Computed values

Within r2SCAN with spin–orbit coupling, conduction electrons in Nb₂FePdSn₂ (No. 122) (remark: The undoped crystal's own electrons and holes change the coefficient by 10 μV/K or more up to 10¹⁸ per cm³ at 600 K and up to 10¹⁹ at 900 K, and the second set's often at heavier doping and lower temperature too. Those values hang on the gap, and on giving electrons and holes the same relaxation time. HSE06 gives these bands a gap of 0.81 eV) is found to have a thermoelectric power (TEP) at 300 K with doping of 1e+18 per cubic centimetre of -571 μV/K, a thermoelectric power (TEP) at 300 K with doping of 1e+19 per cubic centimetre of -375 μV/K, a thermoelectric power (TEP) at 300 K with doping of 1e+20 per cubic centimetre of -192 μV/K and a thermoelectric power (TEP) at 300 K with doping of 1e+21 per cubic centimetre of -67 μV/K.

Conduction electrons in r-boron monosulfide was studied in r2SCAN with spin–orbit coupling, where its thermoelectric power (TEP) at 300 K with doping of 1e+18 per cubic centimetre equals -650 μV/K, its thermoelectric power (TEP) at 300 K with doping of 1e+19 per cubic centimetre equals -452 μV/K, its thermoelectric power (TEP) at 300 K with doping of 1e+20 per cubic centimetre equals -259 μV/K and its thermoelectric power (TEP) at 300 K with doping of 1e+21 per cubic centimetre equals -88 μV/K.